{"formula": "clean Si(100) (p(2×2), buckled dimers)", "case": "one impact of a neutral 25 eV Ne atom, incident at 90° to the surface plane, undeflected path 1.79 and 0.84 Å from Si atoms at the top and 1.4 Å below it, respectively, target temperature 0 K, depth increasing inward from the highest host atom", "xc": "r2SCAN molecular dynamics", "remark": "one trajectory, not a mean", "projectile kinetic energy at 0.8 fs [eV]": 24.98, "projectile kinetic energy at 5.1 fs [eV]": 24.84, "projectile kinetic energy at 9.3 fs [eV]": 24.29, "projectile kinetic energy at 13.6 fs [eV]": 22.86, "projectile kinetic energy at 18.1 fs [eV]": 20.19, "projectile kinetic energy at 22.9 fs [eV]": 16.07}